Computed values

Within PBEsol, a single Nb adatom at a triangular-microfacet step edge (B step) on the (0001) face of Ru is found to have a distance to the nearest Ru atom (at the step's foot) of 2.45 Å, a Bader charge (at the step's foot) of 0.88 e and a magnitude of its Hirshfeld spin moment (at the step's foot) of 0.00 μB.